{"compound": "clean, distorted cubic TaN(100) surface", "system": "surface Ta atom (bonded to 5 N, and to I of the adsorbate; 0.5 Å below the adsorbate-free surface's top heavy atom; one of 4 alike) beside intact adsorbed HfI4, areal coverage of 0.65 per square nanometer", "method": "RPBE ΔSCF on r2SCAN+rVV10 geometries", "remark": "its lab check passed, but had no case like this; the thin slab distorts; the surface is metastable, as it has a lower form; the slab is probably too thin, so it may be 0.4 eV off", "ΔBE(Ta 4f7/2) vs. the substrate peak [eV]": -0.22}